DFT results

Pt$_{3}$PdBi$_{7}$Sb in R3; GGA-PBE; atomic volume: 26.2 A^3/atom
delafossite PdCoO$_{2}$ in R$\bar{3}$m; GGA-PBE; atomic volume: 10.6 A^3/atom
W$_{2}$MoSi$_{6}$ (001) surface in C222, 19.9 Å film; WC; work function φ: 4.34 eV
ε-Fe2N-type W$_{2}$C; WC; near-Fermi-level density of states (DOS, window half-width ≈ 0.4 eV): 0.564 states/eV per atom
Y$_{2}$Sc$_{3}$N$_{5}$ (100) surface in C2/m, 9.5 Å film; GGA-PBE; work function φ: 3.03 eV
HfW in Cmmm, (100) surface, 11.7 Å film; GGA-PBE; specific surface energy: 2.23 J/m2
Sc$_{2}$YN$_{3}$ in P$\bar{3}$m1, neutral yttrium vacancy defect ($\mathrm{Vac_{Y}}$), 24-atom cell; GGA-PBEsol; near-Fermi-level density of states (DOS, window half-width ≈ 0.4 eV): 0.352 states/eV per atom
Ta$_{2}$GeTe (010) surface in Imm2, 3.6 Å film; PET-OMat-S (machine-learned potential); specific surface energy: 1.34 J/m2
Ba$_{3}$MgNb$_{2}$O$_{9}$ in P$\bar{3}$m1, neutral oxygen vacancy defect ($\mathrm{Vac_{O}}$) (next to 2 Nb), 30-atom cell, from the pure elements; DFT-LDA (remark: doubtful: it includes the strain energy of another functional's geometry); defect formation energy: 6.89 eV
cubic GaP (110) surface, 9.7 Å film; GGA-PBEsol; electron affinity χ: 4.39 eV [experiment: electron affinity 3.45 eV (single crystal, (110) face, cleaved surface, approximate preliminary value, photoemission)]
HfMoN2 in P-6m2, (11-20) surface, 8.9 Å film; BLYP; work function φ: 3.33 eV
B1 SiC (001) surface, 8.1 Å film; DFT-LDA; near-Fermi-level density of states (DOS, window half-width ≈ 0.2 eV): 0.282 states/eV per atom
ordered Zr$_{1.5}$Ti$_{0.5}$N in Amm2; r²SCAN; atomic volume: 15.2 A^3/atom
GeSi2N4 in P21/m, (100) surface, 13.5 Å film; PET-MAD-S 1.6 (machine-learned potential); specific surface energy: 2.41 J/m2
Cu3Au-type Cu$_{3}$Pt (111) surface, 8.5 Å film; PET-OMat-S (machine-learned potential); specific surface energy: 1.47 J/m2
WNbTe4 in P-6m2, Bi at the Te position (BiTe) (next to 3 Nb), substituted fraction x = 1/16; rev-vdW-DF2; energy of substitution: 1.16 eV